First-principles data

Si–Si bond cleavage in the silicon cluster model SiH3-SiH3 by HF2⁻ in aqueous solution, 2 additional explicit water molecules, 1 M etchant, associative mechanism / ωB97M-V/C-PCM//B3LYP-D4 (remark: this method missed its lab check; the change with temperature is unreliable) / common logarithm of the transition-state theory (TST) rate per bond per second in 1 molar etchant at 80 °C -2.3
WCl5 adsorbate on a clean InP(110) substrate, associative (non-dissociative) adsorption at 0.68 nm⁻² / r2SCAN+rVV10 / adsorption-induced deformation energy of the surface 1.13 eV / adsorbate contribution to the deformation energy 2.03 eV / interaction term of the adsorption energy, with adsorbate and surface in their deformed geometries -5.28 eV / nonlocal dispersion component of E_ads -0.57 eV / ΔZPE_ads 0.01 eV / harmonic wavenumber of the highest-frequency adsorbate mode 393 cm^-1
Pt(111) clean surface, reaction NH2* → NH* + H* (ligand's decomposition on a metal; following NH3 → NH2* + H), slab model with a 1.07 nm² lateral cell / RPBE//r2SCAN+rVV10 (remark: not checked against measurements; its electronic state is in doubt) / reaction energy (negative = exothermic) 0.35 eV / reaction energy to the product, at the best site found 0.10 eV
a-In-Ga-O (cation ratio In:Ga = 1:1), Ga atom (bonded to 4 O; 2.35 Å from the defect) at an O vacancy (charge 0; the missing O was bonded to 3 Ga; nearest metals Ga at 1.4 Å, Ga at 1.9 Å, Ga at 2.3 Å, In at 3.4 Å and Ga at 3.7 Å) / r²SCAN (remark: not checked against measurements; a learned potential made the glass; with the core hole its sign may differ) / Ga 1s binding energy shift without final-state effects, relative to the Ga average in the defect-free film -0.48 eV / initial-state Ga 1s core-level binding energy shift relative to the same atom in the defect-free structure -0.47 eV
amorphous In-Ga-Zn oxide (In:Ga:Zn = 1:2:1), Zn atom (bonded to 5 O; to 4 O without the defect; 2.57 Å from the defect) at interstitial H (charge -1; as a hydroxyl; nearest metals Zn at 2.3 Å, Zn at 2.4 Å, Zn at 2.6 Å, Ga at 2.8 Å and Ga at 3.5 Å) / r²SCAN (remark: not checked against measurements; a learned potential made the glass; metals trap two of the electrons, and in HSE06 such forms are almost never as stable as charge +1; includes a lasting rearrangement of the glass; without the cell's charged background, about 0.2 eV higher per unit of positive charge; with the core hole its sign may differ) / Zn 1s binding energy shift without final-state effects, relative to the Zn average in the defect-free film -0.25 eV / initial-state Zn 1s core-level binding energy shift relative to the same atom in the defect-free structure 0.12 eV
bare beta-Ga2O3 (010), band of the symmetric C-H stretch of CH3 bonded to Si (3 modes per cell) at the reacting site after the step SiMe3(NMe2) → SiMe3* + NMe2*, computational cell 1.4 nm² in area / rev-vdW-DF2 (remark: the product may have lower forms) / average interatomic distance in the bonds that stretch 1.105 angstrom
wurtzite AlN (space group P63mc), C on N's site next to C on N's site, charge +3, spin 1/2, about Cs symmetry, nucleus: N with 5 Al at 1.87 to 2.19 Å, 4.34 Å from the atom with the most spin / PBEsol on HSE06 geometries / ¹⁴N Fermi contact hyperfine constant 3.65 MHz / dipolar hyperfine coupling T of ¹⁴N (A∥ = A_iso + 2T) 0.87 MHz / ¹⁴N NQCC 1.05 MHz / net spin within the atom's Voronoi cell 0.018 electrons
amorphous In-Ga-Zn-O (In:Ga:Zn = 2:1:3), O atom (of a hydroxyl; neighbours Zn at 2.07 Å (which has 5 O), In at 2.23 Å (6 O), In at 2.30 Å (6 O); H at 0.986 Å; 0.99 Å from the defect) at interstitial H (charge +1; as a hydroxyl; nearest metals In at 2.3 Å, Zn at 2.5 Å, In at 2.6 Å, Zn at 3.0 Å and In at 3.1 Å) / r2SCAN with a full core hole (remark: such values missed their lab check; a learned potential made the glass) / O K-edge XANES onset shift (same atom, with defect minus without) 1.94 eV / O K-edge NEXAFS centroid shift referenced to the same atom without the defect 1.09 eV